DFT results

We ran r2SCAN+rVV10 on the (102) surface of Be2TeSe in I-42d and found that its ionization potential is 5.83 eV.
We ran r2SCAN+rVV10 on the (001) surface of GaAsSe in Pnma and found that its ionization potential is 5.46 eV.
When the (10-1) surface of Sr2GeO4 in P21/c is calculated with r2SCAN meta-GGA, the ionization potential is 5.76 eV.
When the (101̄1) surface of Ba1 Cl6 Mg2 in No. 162 is calculated with r2SCAN meta-GGA, the ionization potential is 7.58 eV.
When the (001) surface of scheelite TmVO₄ is calculated with r2SCAN meta-GGA (remark: 4f levels left out), the ionization potential is 7.72 eV.
When the (102) surface of SrGa2Ge2O8 in P21/c is calculated with r2SCAN meta-GGA, the ionization potential is 6.85 eV.
We ran r2SCAN+rVV10 on the (0001) surface of Bi2 O9 Si3 in No. 176 and found that its ionization potential is 4.74 eV.
We ran r2SCAN+rVV10 on the (001) surface of Hg3 Rb2 S8 Sn2 in No. 14 and found that its ionization potential is 5.56 eV.
We ran r2SCAN meta-GGA on the (112) surface of MgZnTe2 in P-4m2 and found that its ionization potential is 5.75 eV.
We ran r2SCAN+U on the (110) surface of Bi3 Fe1 Mo2 O12 in No. 15 and found that its ionization potential is 8.17 eV.
We ran r2SCAN meta-GGA on the (110) surface of O7 Pb2 Y2 in No. 227 and found that its ionization potential is 6.02 eV.
We ran r2SCAN meta-GGA on the (201̄) surface of Ga2 In1 Te3 in No. 12 and found that its ionization potential is 5.27 eV.